Simulation summary

Crystal; Space group; Method; Result
MgTiIrPt; F-43m, cubic; r2SCAN meta-GGA; "abs. cross section per particle volume (small sphere in water, 400–700 nm) 13 μm²/μm³; abs. cross section per particle volume (small sphere in water, 700–1350 nm) 6.6 μm²/μm³"
Li2CuAsO4; Pmn2_1, orthorhombic; r2SCAN meta-GGA; "effective mass of electrons along the crystallographic a axis 0.39 m_0; electron effective mass along c 0.62 m_0; electron effective mass along b 0.65 m_0"